r2SCAN+rVV10 predicts that an isolated slab of 3 cation layers cleaved from bulk α-Ga2O3 (corundum, R-3c) along the (10-10) plane (indexed on a 5.0 × 5.0 × 13.4 Å cell, bare) (remark: not checked against measurements; the film left that phase as it relaxed, and what it became depends on the search) has a mean bond length of O bound to 2 cations (at the face with the higher vacuum level) of 1.79 Å, a mean Bader charge of O bound to 2 cations (at the face with the higher vacuum level) of -1.22 e, a mean bond length of O bound to 3 cations (at the face with the higher vacuum level) of 1.95 Å and a mean Bader charge of O bound to 3 cations (at the face with the higher vacuum level) of -1.25 e.